1. decomposition of AlI* to Al* and I* on the (110) surface of RhAl, Al/Rh-terminated and precovered with 8.9 O per nm², slab cell with a surface area of 1.01 nm²: rev-vdW-DF2 (remark: the surface itself rearranges; may include a further rebuilding of the surface) stretched Al-I bond length in the TS geometry (bond breaking) 2.97 Å, magnitude of the imaginary frequency at the transition state in the rigid-slab approximation 6 cm^-1, q$_{ads}$(TS), net Bader charge 1.99 e, ZPE difference between transition state and initial state 0.00 eV
2. reaction Al(CH$_{3}$O)I$_{2}$* → Al(CH$_{3}$O)I* + I* on Al-terminated D023-ZrAl$_{3}$(110): rev-vdW-DF2 stretched Al-I bond length in the TS geometry (bond breaking) 2.96 Å, magnitude of the imaginary frequency at the transition state in the rigid-slab approximation 11 cm^-1, q$_{ads}$(TS), net Bader charge -1.18 e, ZPE difference between transition state and initial state -0.01 eV